Simulation summary

r2SCAN gives LiGa(CN₂)₂ in C222 (remark: without LO-TO splitting) a maximum zone-center phonon frequency (no LO-TO splitting) of 2132 cm-1. r²SCAN+rVV10 with independent particles and r²SCAN+rVV10's gap, where absorption reaches 1 per μm gives AgGaSe2 in P-4m2 a photon energy at which the absorption coefficient reaches 1 μm⁻¹ of 0.50 eV.